Computed values

compound	system	theory	remark	C_Q(¹¹⁵In) [MHz]	EFG tensor asymmetry
amorphous InZnO_x (In/Zn = 5/1)	In atom (neighbours O at 2.12, 2.14, 2.16, 2.17, 2.19 and 2.28 Å; nearest metal In at 3.13 Å; 2.7 Å from the defect) at interstitial H (charge +1; as a hydroxyl; nearest metals In at 2.6 Å, In at 2.7 Å, In at 2.7 Å, In at 2.8 Å and In at 2.8 Å)	LAK on r2SCAN geometries	such values missed their lab check, which had only other elements; a learned potential made the glass	-109	0.77